First-principles data

compound; system; method; Born effective charge Z* of Sc (average) [e]; Born effective charge Z* of Hf (average) [e]; Born effective charge Z* of O (average) [e]
polar orthorhombic (Pca21) HfO₂ with Sc on 12.5% of the cation sites and compensating vacancies on 3.12% of the O sites; (001)-oriented film at 0% biaxial strain, single Hf₂₈Sc₄O₆₂ special quasirandom structure; r²SCAN+rVV10; 3.93; 5.14; -2.58